Simulation summary

4H-SiC in P63mc, Zn on Si's site, 4H polytype, charge 0, spin 1, on the hexagonal site of Si, about Cs symmetry, nucleus: C with 4 Si at 1.89 to 1.90 Å, 2.95 Å from the atom with the most spin by DD-PBE0 on HSE06 geometries → isotropic ¹³C hyperfine coupling a 5.42 MHz, axial ¹³C hyperfine coupling b (A∥ = a + 2b) 2.80 MHz, net spin on the atom (in its Voronoi cell) 0.050 electrons
cubic diamond (carbon), substitutional Cl impurity, charge +2, spin 1/2, about C3v symmetry, nucleus: C with 4 C at 1.52 to 1.54 Å, 3.67 Å from the atom with the most spin, mean of 3 alike by PBEsol on HSE06 geometries → isotropic ¹³C hyperfine coupling a 10.1 MHz, axial ¹³C hyperfine coupling b (A∥ = a + 2b) 1.25 MHz, net spin on the atom (in its Voronoi cell) 0.009 electrons